DFT results

We ran HSE06 on HfRh2Zn intermetallic in No. 139 (cell parameters taken from TaRh2Zn) and found that its density of states within about 0.2 eV of the Fermi level is 0.317 states/eV per atom and its mean Fermi velocity is 7.738 10⁵ m/s. We ran r2SCAN+SOC on Mo2Ag2Cu in I4mm (at 8 GPa) and found that its density of states within about 0.2 eV of the Fermi level is 0.620 states/eV per atom.